DFT results

We ran BLYP on the (100) surface of TaRh2Zn (I4/mmm) (10.2 Å film) and found that its theoretical band gap is 0.00 eV.

When Os$_4$Si$_3$Ge (R3) is calculated with HSEsol, the theoretical band gap is 1.07 eV.

When the CoCuSn$_4$ (11-20) surface (R-3m) (thickness t = 8.8 Å) is calculated with HSE06 hybrid DFT, the theoretical band gap is 0.00 eV.

We ran GGA-PBEsol on the SrZn$_3$ (11-20) surface (R-3m) (thickness t = 4.3 Å) and found that its theoretical band gap is 0.00 eV.

When the La$_2$AuP$_2$O (110) surface (C2/m) (thickness t = 4.0 Å) is calculated with r2SCAN+D3(BJ), the theoretical band gap is 1.65 eV.

We ran HSE06 hybrid DFT on the (100) surface of SrCuCrAs2 (I-4m2) (6.0 Å film) and found that its theoretical band gap is 0.00 eV.

We ran HSE06 hybrid DFT on the (101) surface of Zr2Ta2Rh (I4/mmm) (6.5 Å film) and found that its theoretical band gap is 0.00 eV.

We ran vdW-DF on ZrO (C2/m) and found that its theoretical band gap is 0.00 eV.

When the Sc$_3$Pt$_2$In (101) surface (P4/mmm) (thickness t = 12.6 Å) is calculated with HISS, the theoretical band gap is 0.00 eV.

When LiAgHgSiSe4 (Pc) is calculated with M06-SX, the theoretical band gap is 2.00 eV.

When the Sc$_4$C$_2$SbTe (11-20) surface (P-6m2) (thickness t = 3.4 Å) is calculated with r2SCAN+SOC, the theoretical band gap is 0.00 eV.

When a 2D slab of 1T-NbTe$_2$ (layer number N = 1) is calculated with HSE06+D3(BJ), the theoretical band gap is 0.00 eV. When bulk NbTe2 (phase not stated) is measured, the band gap is 0 eV (metallic, no gap).

We ran GGA-PBEsol on the Co$_3$PdNi (11-20) surface (R3m) (thickness t = 5.1 Å) and found that its theoretical band gap is 0.00 eV.

When the (110) surface of Mg2Ga2Al3 (C2/m) (11.2 Å film) is calculated with HSE06 hybrid DFT, the theoretical band gap is 0.00 eV.

We ran r2SCAN meta-GGA on CaPdZnGa (R3m) and found that its theoretical band gap is 0.00 eV.

When BaPdIn (P-62m) is calculated with HISS, the theoretical band gap is 0.00 eV.

When the (010) surface of VAu (P21/m) (6.9 Å film) is calculated with HSEsol+SOC, the theoretical band gap is 0.00 eV.

We ran HSE06 hybrid DFT on the YMnC$_2$ (11-20) surface (P6$_3$/mmc) (thickness t = 5.0 Å) and found that its theoretical band gap is 0.00 eV.

When the YPt$_2$Cu (100) surface (I4/mmm) (thickness t = 6.1 Å) is calculated with HSE06 hybrid DFT, the theoretical band gap is 0.00 eV.

We ran HSEsol on Ca$_2$Hf$_3$O$_8$ (C2/m) and found that its theoretical band gap is 5.75 eV.

We ran HSE06 hybrid DFT on Pt$_4$Cu$_5$ (I4/mmm) and found that its theoretical band gap is 0.00 eV.

When a (10-10)-oriented film of TiV$_2$ (≈13-Å-thick layer) is calculated with HSEsol, the theoretical band gap is 0.00 eV.

We ran HSE06 hybrid DFT on a (110)-oriented film of PdNiCu$_4$ (about 9 Å thick, with silver in place of the outermost copper) and found that its theoretical band gap is 0.00 eV.

We ran r2SCAN meta-GGA on the RuCu$_5$ (100) surface (C2/m) (thickness t = 7.7 Å) and found that its theoretical band gap is 0.00 eV.